platinum boride (Pt2B) (#136), (1 1 0) surface plane by r²SCAN → work function 4.9 eV
zirconium tantalum boride (ZrTaB4) (#191), (10-13) surface plane by r²SCAN → work function 4.1 eV
Ta-Os-Zn-Sn compound Ta2Os4ZnSn (#123), (2 0 1) surface plane by r²SCAN → work function 4.5 eV
Nb6IrSi (Pm-3), (201) surface by r²SCAN → work function 4.2 eV
terbium scandium selenide (TbScSe2) (#227), (1 0 0) surface plane by r²SCAN → work function 2.5 eV
CoNiBe2 (Pmc21), (110) surface by r²SCAN → work function 4.3 eV
bismuth gallium oxide (BiGaO4) (#65), (0 2 1) surface plane by r²SCAN → work function 6.4 eV
Ga2Ge2As(1 0 0) surface (#141) by r²SCAN → work function 5.0 eV
scandium zirconium telluride (Sc2Zr3Te6) (#162), (11-20) surface plane by r2SCAN+rVV10 → work function 4.2 eV
V-Ru-Zn-Sn compound V2Ru4ZnSn (#123), (1 1 1) surface plane by r²SCAN → work function 4.2 eV
ZrTe2Se(0 0 1) surface (#11) by r2SCAN+D4 → work function 5.0 eV
Sb2Te(10-12) surface (#164) by r2SCAN+rVV10 → work function 4.5 eV